1. amorphous indium gallium zinc oxide with an atomic ratio of In:Ga:Zn = 2:1:1, In atom (bonded to 6 O; 3.43 Å from the defect) at an O vacancy holding two H (charge 0; as two H on metals; the missing O was bonded to 1 In, 1 Ga and 2 Zn; nearest metals In at 1.9 Å, Ga at 2.0 Å, Zn at 2.1 Å, Zn at 2.2 Å and Zn at 3.6 Å): HSE06 on r²SCAN geometries (remark: such values missed their lab check, which had only other elements; a learned potential made the glass) C_Q (e²qQ/h) of ¹¹⁵In -150 MHz
2. clean Si(001)-2x1 with its in-plane lattice constant changed by +3.0%, reaction 2 Bi (top layer) → Bi2(g) + a dimer vacancy (desorption of a group V dimer) at the two atoms of one dimer (bare Bi and bare Bi), 2.51 nm² supercell: r²SCAN+rVV10 (remark: not checked against measurements; its electronic state is in doubt) ΔE_rxn (separated products) 5.96 eV
3. two-dimensional NbOBr2 monolayer with the NbOI2-type lattice, biaxially strained by +4%, initialized in a polar state and then relaxed: r²SCAN+rVV10 (remark: not checked against measurements) 2D stress along the metal-oxygen chain axis (positive if tensile) 3.23 N/m, 2D stress along the halogen-bridged axis (positive if tensile) 2.81 N/m
4. reaction Al(N(CH3)2)(Cp)* → Al(N(CH3)2)* + (Cp)* on Al-terminated Al3Ti(110): harmonic transition-state theory on optB88-vdW//rev-vdW-DF2 (remark: the same calculation in rev-vdW-DF2 missed its lab check on barriers; the saddle has no imaginary mode on a rigid slab) base-10 logarithm of the forward reaction rate constant in s⁻¹ at 200 °C 3.6, base-10 logarithm of the forward reaction rate constant in s⁻¹ at 300 °C 5.3, base-10 logarithm of the forward reaction rate constant in s⁻¹ at 400 °C 6.5, log10 of the reverse rate coefficient in s⁻¹ per surface site at 300 °C, for unit coverages of the reacting species 11.7